DFT results

TiIr3 (100)/Ca4Al6O13 (100) interface | r2SCAN+rVV10 | shortest nearest-neighbor distance across the interface 1.83 Å | interface dipole 3.09 eV
TiN (100)/Ba2CaWO6 (110) interface | r2SCAN+rVV10 | shortest nearest-neighbor distance across the interface 2.06 Å | interface dipole -0.289 eV